First-principles data

* V3HfN4 (space group Pmm2, no. 25): DFT (PBEsol) Debye temperature ΘD from the average sound velocity 725.1 K